Computed values

r²SCAN predicts that a Ni_Mg center in orthorhombic Mg2C3 (Pnnm) (dopant: Ni, 12.5%) has a calculated widest gap near the Fermi level of 0.715 eV and a calculated gap between filled and empty levels of 0.420 eV.
HSE gives monoclinic In4GaPAs4 (Cm) a calculated widest gap near the Fermi level of 0.658 eV and a calculated gap between filled and empty levels of 0.658 eV.
HSE predicts that a C_O center (site 3 of 4) in monoclinic CaAl2O4 (P2_1/m) (dopant: C, 6.25%) has a calculated widest gap near the Fermi level of 2.499 eV, a calculated gap between filled and empty levels of 2.499 eV, a net spin moment of the cell of 2 μB and a largest spin moment on one atom of 1.081 μB.
HSE predicts that a neutral V_Zn center (site 2 of 3) in monoclinic MgZn3S2Te2 (Pm) (supercell of 32 atoms) has a calculated widest gap near the Fermi level of 1.910 eV and a calculated gap between filled and empty levels of 0.000 eV.